compound & space group & system & functional & remark & formation energy [eV] \\
\hline
Th2Zn17-type Th$_2$Co$_{17}$ & - & neutral Co vacancy (VCo) (site 3 of 4), 38-atom cell, Co-rich & PBEsol & - & 1.71 \\
PdNiSi$_2$ & Pmn2$_1$ & neutral Si vacancy (VSi) (site 2 of 2), 32-atom cell, from the pure elements & r2SCAN & - & 0.78 \\
Sc$_5$Ta$_5$Ge$_6$ & Pm & neutral Ta vacancy (VTa) (site 1 of 4), 32-atom cell, from the pure elements & r2SCAN & - & 1.86 \\
Cu2SnBi & P-6m2 & neutral Bi-on-Sn antisite, 32-atom cell, from the pure elements & SCAN & doubtful: it includes the strain energy of another functional's geometry & 0.25 \\